Computed values

GGA-PBEsol predicts that a neutral missing Y atom (v$_{\mathrm{Y}}$) (next to 3 C) in monoclinic Y$_{6}$C$_{2}$N in C2/m (supercell size: 36 atoms) (remark: doubtful: the average over energy may be far from the value at the Fermi level itself, and can even change the other way) has a density of states within about 0.4 eV of the Fermi level of 0.806 states/eV per atom.

HSE predicts that cubic ScPt$_{4}$Au in F$\bar{4}$3m has a density of states within about 0.4 eV of the Fermi level of 0.421 states/eV per atom.

r2SCAN+SOC gives a substitutional Ga impurity at the Zn site (Ga$_{\mathrm{Zn}}$) in cubic ScAuZnIn in F$\bar{4}$3m (sublattice concentration 1/8) a density of states within about 0.4 eV of the Fermi level of 0.337 states/eV per atom.

HSE03 gives Zr substituting for Ti (site 2 of 4) in Ti7C3N4 in R-3m (4.76% Zr) a density of states within about 0.4 eV of the Fermi level of 0.266 states/eV per atom.